Computed values

1. RhNb in Pmma, (100) surface plane, outermost layer RhNb, subsurface RhNb: r²SCAN vertical relaxation of surface niobium (negative towards the centre of the slab) 0.01 angstrom, vertical relaxation of surface rhodium (negative towards the centre of the slab) -0.12 angstrom
2. β-Mo2SmRbO8, barium dopant on a rubidium site: r2SCAN with HSE06 band edges (remark: further charges may be stable) number of unpaired electrons (q = +1) 0.00, number of unpaired electrons (q = 0) 1
3. zinc blende GaAs in F-43m, arsenic on the gallium site next to a silicon dopant on a gallium site: HSE06 pairing energy (Fermi energy at the valence band edge, positive = bound) -0.56 eV, pairing energy (Fermi energy at mid-gap, positive = bound) -0.06 eV, pairing energy (Fermi energy at the conduction band edge, positive = bound) 0.12 eV, pairing energy (neutral defects, positive = bound) 0.12 eV
4. PbSnTe2 in R3m, Bi on Pb's site, in the growth that favours it most: r2SCAN+rVV10 with HSE06 band edges (remark: further charges may be stable) midgap formation energy 0.09 eV